1. Cu3Sn(0001) (space group P6_3/mmc, hexagonal), 4.2 Å slab: DFT-PBEsol DOS within ~0.2 eV of E_F 0.519 states/eV per atom
2. HfZrN2 (space group P-6m2, hexagonal): DFT-PBEsol DOS within ~0.2 eV of E_F 0.261 states/eV per atom, Hill shear modulus 166.1 GPa, Young's modulus E in the Hill approximation 414.5 GPa, elastic constant C11 528.5 GPa, elastic constant C12 152.1 GPa, elastic constant C13 135.8 GPa
3. SrPt2CuGa (space group I-4m2, tetragonal): PBEsol+SOC DOS within ~0.2 eV of E_F 0.443 states/eV per atom
4. HfFeRhAl, slab model of the (110) surface, t ≈ 9 Å, outermost Al atoms replaced with Tl: HSE12 DOS within ~0.2 eV of E_F 0.208 states/eV per atom, near-E_F spin polarization 34.16 %, maximum local spin moment 2.620 μB
5. Ca2AlF8(100) (space group C2/m, monoclinic), 13.1 Å slab: mBEEF DOS within ~0.2 eV of E_F 1.060 states/eV per atom
6. Ru2Rh2Co3(11-20) (space group R3m, rhombohedral), 6.5 Å slab: vdW-DF2 DOS within ~0.2 eV of E_F 1.363 states/eV per atom, near-E_F spin polarization -21.17 %, maximum local spin moment 1.853 μB
7. PdAuIn2(110) (space group Fm-3m, cubic), 9.4 Å slab: DFT-PBEsol (remark: doubtful) DOS within ~0.2 eV of E_F 0.379 states/eV per atom
8. UB12(001) (space group Fm-3m, cubic), 7.4 Å slab: DFT-r2SCAN DOS within ~0.2 eV of E_F 0.536 states/eV per atom
9. Pd2Au2AgCu2 (space group C2/m), (001) surface, 17.7 Å film: DFT-PBEsol DOS within ~0.2 eV of E_F 0.312 states/eV per atom
10. MnFeAl2 (space group Fm-3m): DFT (LDA) DOS within ~0.2 eV of E_F 1.194 states/eV per atom, average Fermi velocity 2.255 10⁵ m/s, near-E_F spin polarization -82.76 %, maximum local spin moment 1.892 μB
11. VTc (space group Pm-3m, cubic): DFT-PBEsol DOS within ~0.2 eV of E_F 0.402 states/eV per atom, average Fermi velocity 5.981 10⁵ m/s
12. Hf2TaRu (space group P4/mmm): DFT-PBEsol DOS within ~0.2 eV of E_F 0.871 states/eV per atom, average Fermi velocity 4.555 10⁵ m/s, Hill shear modulus 78.48 GPa, Young's modulus E in the Hill approximation 204.7 GPa, elastic constant C11 303.4 GPa, elastic constant C12 112.8 GPa
13. Hf2NbCN2 (space group I4mm, tetragonal): r2SCAN-L DOS within ~0.2 eV of E_F 0.310 states/eV per atom
14. CoPt2Al4 (space group R-3m), (0001) surface, 13.5 Å film: r2SCAN+rVV10 DOS within ~0.2 eV of E_F 0.147 states/eV per atom
15. NbSn2(101) (space group I4/mcm, tetragonal), 4.3 Å slab: DFT (LDA) DOS within ~0.2 eV of E_F 0.741 states/eV per atom
16. LaRhGe2(001) (space group Cmcm, orthorhombic), 6.5 Å slab: DFT-HSE06 DOS within ~0.2 eV of E_F 0.402 states/eV per atom